Computed values

r2SCAN+rVV10 predicts that SrTiO3 in the perovskite structure with 1 La and 1 Al substituting for Sr and Ti, respectively, per 4 f.u. ((001) epilayer commensurately strained on LaNiO3, most stable atomic arrangement identified, sp. gr. P2) (remark: not checked against measurements; for one orientation of the dopants) has an average bond length dav of Al of 1.904 Å, a shortest Al bond length of 1.882 Å, an effective coordination number (ECoN) of Al of 5.9, a greatest distance of any Al atom from its ideal site of 0.00 Å and a greatest distance of any O atom from its ideal site of 0.36 Å.
PBEsol predicts that ZB GaN containing 12.5% lithium and 12.5% niobium (cation basis) (σ = 0, single SQS configuration, Ga36Li6Nb6N48) (remark: not checked against measurements) has an energy relative to the wurtzite phase of -45.2 meV per formula unit.